Simulation summary

β-germanium nitride, (0001) slab, 6.2 Å thick layer / PBE+D3(BJ) / electron affinity: 5.1 eV
monoclinic Ba2LaNbO6 [C2/m], (010) slab, 12.1 Å thick layer / DFT-PBE / electron affinity: 1.7 eV
Hf2ZrS6 [C2/m], sheet, 1 layer / SCAN / electron affinity: 5.2 eV
trigonal ordered Ga0.5In0.5As0.5Sb0.5 [P3m1], (11-20) slab, 8.6 Å thick layer / DFT-PBE / electron affinity: 3.6 eV
3R-tungsten disulfide, 2D sheet, N = 2 layers / HSE06@PBE (remark: doubtful) / electron affinity: 3.5 eV
tetragonal BaCdSbF [P4/nmm], (100) slab, 9.3 Å thick layer / rev-vdW-DF2 / electron affinity: 2.7 eV
corundum-type indium oxide [R-3c], (0001) slab, 9.8 Å thick layer / revPBE / electron affinity: 5.2 eV [measured: In2O3 (Ia-3): electron affinity = 4.5 eV]
In2PAs [R3m], (11-20) surface, 4.3 Å film / PBEsol+D3(BJ) / electron affinity: 3.6 eV
low cristobalite (silica), (001) slab, 8.8 Å thick layer / DFT-PBE / electron affinity: 4.5 eV [measured: SiO2 (amorphous): electron affinity = 0.9 eV (300 K, approximate)]
CuPt-type In0.5Ga0.5As, (11-20) slab, 6.2 Å thick layer / DFT-r2SCAN / electron affinity: 4.6 eV
wurtzite AlN [P63mc], (10-10) surface, 8.1 Å film / r2SCAN+D3(BJ) / electron affinity: 2.8 eV [measured: AlN (wurtzite, P63mc): electron affinity = 1.9 eV (298 K)]
trigonal In2GaP3 [P3m1], (11-20) slab, 4.1 Å thick layer / optB88-vdW / electron affinity: 3.6 eV
CdZnTe2 [Pmn21], (100) surface, 4.5 Å film / PBE0@PBE / electron affinity: 2.6 eV
W2S3Se [Pm], sheet, 2 layers / rev-vdW-DF2 (remark: doubtful) / electron affinity: 4.1 eV
Bi4AsTe4Cl [C2/m], sheet, 2 layers / RPBE+D3 / electron affinity: 4.6 eV
rhombohedral ordered In0.4Al0.6Sb [R3m], (11-20) slab, 4.5 Å thick layer / DFT-PBE / electron affinity: 3.7 eV